Crystal  Space group  Functional  Remark  Result
Ca5Au2Pb4  Pbam  r²SCAN  -  shear modulus G 20 GPa; Young's modulus of elasticity 52 GPa
IrAsS  Pmn2<sub>1</sub>  r²SCAN  -  formation energy from the elements -0.67 eV atom⁻¹
yavapaiite-type BaMo(PO<sub>4</sub>)<sub>2</sub>  -  r²SCAN+U  -  calculated lowest direct bandgap 1.56 eV
Sr<sub>4</sub>NiPd<sub>3</sub>B<sub>4</sub>N<sub>4</sub>  Pm  r²SCAN  -  ρ 5.29 g/cm³; energy relative to competing phases 272 meV per atom; cohesive energy 4.96 eV atom⁻¹; Fermi-level density of states 0.15 per eV per atom
ordered ZrNbSi<sub>2</sub>SbSe<sub>0.75</sub>S<sub>0.25</sub>  P4mm  GGA-PBEsol  -  ρ 6.69 g/cm³; energy relative to competing phases 15 meV per atom; Fermi-level density of states 0.18 per eV per atom
Sr<sub>4</sub>HfIr<sub>2</sub>TaO<sub>12</sub>  R-3  r²SCAN  -  atomic volume 12.8 A^3/atom
eskolaite (Cr<sub>2</sub>O<sub>3</sub>)  -  r²SCAN+U  -  total magnetic moment per atom 0.00 Bohr magnetons per atom
Y<sub>2</sub>ON(10-14) surface  R-3m  r²SCAN  -  surface energy 1.19 J/m2
Mg8Te7S  P-43m  HSEsol  -  ρ 3.67 g/cm³; energy relative to competing phases 27 meV per atom
Ca3AsTe  I4/mmm  r²SCAN  -  ρ 3.65 g/cm³; energy relative to competing phases 64 meV per atom; cohesive energy 3.68 eV atom⁻¹; Fermi-level density of states 0.09 per eV per atom
CuBeGePN<sub>4</sub>  I-4  DD-RSH-CAM with spin-orbit coupling  -  calculated band gap E<sub>g</sub> 3.68 eV
Cu<sub>2</sub>Hg<sub>5</sub>Ti<sub>4</sub>Te<sub>6</sub>S<sub>2</sub>  P-3m1  r²SCAN  -  calculated band gap E<sub>g</sub> 0.00 eV
KFe3(SO4)2(OH)6  R-3m  r²SCAN+U  -  atomic volume 10.2 A^3/atom
CuMg<sub>12</sub>BS<sub>14</sub>  P1  r²SCANh  -  formation energy from the elements -1.45 eV atom⁻¹
Ta3Fe5Be2  P4/mbm  r²SCAN  -  highest magnetic moment on any atom 1.61 μB; volume magnetization μ<sub>0M</sub> 0.08 T; magnitude of the spin polarisation of the Fermi-level density of states 4 %; FM stabilisation energy against the most favourable competing order -40 meV per magnetic atom
HgMoSe<sub>2</sub>  P-6m2  HSE  -  calculated band gap E<sub>g</sub> 0.65 eV
MgRuGa2  P21/c  HSE  -  calculated band gap E<sub>g</sub> 0.00 eV
ordered InSb<sub>0.25</sub>P<sub>0.75</sub>  P-43m  r²SCAN+rVV10  -  total magnetic moment per atom 0.00 Bohr magnetons per atom
Ga<sub>4</sub>Al<sub>12</sub>SiAs<sub>15</sub>  I-43m  r²SCAN  -  calculated band gap E<sub>g</sub> 0.00 eV
Mg<sub>5</sub>Cd<sub>3</sub>GaSe<sub>9</sub>  P1  HSEsol  -  total magnetic moment per atom 0.00 Bohr magnetons per atom
Ba<sub>2</sub>PbO<sub>3</sub>  P2<sub>1</sub>3  HSE  -  calculated lowest direct bandgap 3.91 eV
(AsF5)15(COF4)  Cm  rev-vdW-DF2  -  atomic volume 15.2 A^3/atom
LaPd<sub>5</sub>Si(001) surface  P4/mmm  RPBE  -  DFT-RPBE adsorption energy E<sub>ads</sub> of O -1.09 eV; RPBE-calculated adsorption energy E<sub>ads</sub> for CO -1.09 eV; O adsorption energy minus CO adsorption energy (RPBE) 0.00 eV
SnSi9  I-4  r²SCAN+rVV10  -  shear modulus G 62 GPa; Young's modulus of elasticity 151 GPa
NaLaZr2O6  Pmc21  HSE  -  calculated band gap E<sub>g</sub> 5.80 eV
Ti<sub>2</sub>CO  P4/nmm  r²SCAN  -  ρ 5.13 g/cm³; energy relative to competing phases 102 meV per atom; cohesive energy 6.81 eV atom⁻¹; Fermi-level density of states 0.44 per eV per atom
Gd<sub>2</sub>FeN<sub>3</sub>  Immm  r²SCAN  -  total magnetic moment per atom 0.00 Bohr magnetons per atom
Mg<sub>8</sub>Zn<sub>3</sub>GaSe<sub>12</sub>  P1  HSEsol  -  atomic volume 24.9 A^3/atom
WReSi<sub>4</sub>  Cmmm  r²SCAN  -  ρ 10.10 g/cm³; energy relative to competing phases 91 meV per atom; cohesive energy 5.95 eV atom⁻¹; Fermi-level density of states 0.25 per eV per atom
BaCuAl4Si2  R-3m  r²SCAN  -  B<sub>0</sub> 72 GPa
ScTaGe  I4/mmm  r²SCAN  the magnetic order is undecided  highest magnetic moment on any atom 0.18 μB; volume magnetization μ<sub>0M</sub> 0.00 T; magnitude of the spin polarisation of the Fermi-level density of states 0.00 %; FM stabilisation energy against the most favourable competing order -3 meV per magnetic atom
Nb<sub>2</sub>CoSi<sub>2</sub>  C2/m  r²SCAN  -  B<sub>0</sub> 210 GPa